Calculated properties

[optB88-vdW//rev-vdW-DF2] the reaction AlCl3* → AlCl2* + Cl* on Al-terminated θ-CuAl2(001) precovered with 21.9 Cu per nm², 1.46 nm² cell (remark: the same calculation in rev-vdW-DF2 missed its lab check on clean surfaces' barriers; the surface itself rearranges; the layer rearranges into a lower form than its reference; an adsorbed state may be short-lived; the layer has a lower arrangement that the search missed; the barrier may be too high, as the path starts above the reactants' lowest state; the saddle has no imaginary mode on a rigid slab; counts from the reactant's rearranged layer; the top may be too high, as its layer is in a higher form than the reactant's; the layer is metastable; the saddle is mainly another motion than the bond's breaking): activation barrier from the adsorbed reactant = 1.05 eV
[r²SCAN-D4//PBE0-D3(BJ)] gas-phase reaction Pt(MeCp)Me3 + H2 → PtHMe3 + MeCpH (remark: not checked against measurements; the saddle lies below the separated products; oxidative addition wasn't searched): activation enthalpy at 298 K (one step, from separated reactants) = 133.6 kJ/mol
[rev-vdW-DF2//r²SCAN+rVV10] Zr(NMe2)4 adsorbed on bare Si(100), with buckled dimers (p(2×2)), non-dissociative adsorption, θ = 0.85 nm⁻² (remark: the same calculation in r2SCAN+rVV10 missed its lab check): adsorption energy (negative if bound) = -3.95 eV
[rev-vdW-DF2] adsorbate-free monoclinic WO₃(001) surface, ordered monolayer of the carboxylic acid C5H10O2 (R-COOH → RCOO* + H*, R = butyl, H* on a surface anion), grafting density 1.84 molecules/nm², 1 per simulation cell (remark: this kind of calculation missed its lab check; such changes were mostly too negative; protons moved, so the layer isn't quite the equation's product): change in work function on coating (the step in the vacuum level, with no band bending) = -1.41 eV
[HISS] V_O with 2 added F near the a-HfO₂/a-InGa₃Zn₂O₈ interface, 2.0 Å from interface 1 on the amorphous HfO₂ side (remark: one site in one model; a metastable level in HSE06; the same calculation in HSE06 missed its lab check): transition level above valence band of amorphous InGa3Zn2O8 (+1/0) = 1.87 eV
[HISS] 4H-SiC (space group P6₃mc), sulfur incorporated on the carbon sublattice (S_C), C(h) site, total magnetization 0 μ_B (q = +2) and 1 μ_B (q = +1) (remark: such values missed their lab check): vertical photoionization energy (electron release from charge +1) = 1.48 eV, vertical emission energy if radiative (hole capture at charge +1) = 2.20 eV
[r2SCAN meta-GGA] one H atom captured in an O vacancy in a-InGaZnO_x (In:Ga:Zn = 3:1:2), H bound to a pair of Zn atoms at distances of 1.65 and 1.87 Å, q = -1, no O closer to H than the one at 2.39 Å (remark: a learned potential made the glass; this method's wavenumbers just missed their lab check): highest harmonic wavenumber of H = 1503 cm-1, Bader charge of H = -0.48 e
[ωB97M-V//ωB97X-D3(BJ)] OH⁻ loss from Ir(OH)₃⁻ to form Ir(OH)₂ in the gas phase (remark: not checked against measurements; a ground state's spin is unsure; spin-contaminated): dissociation energy at 0 K = 2.88 eV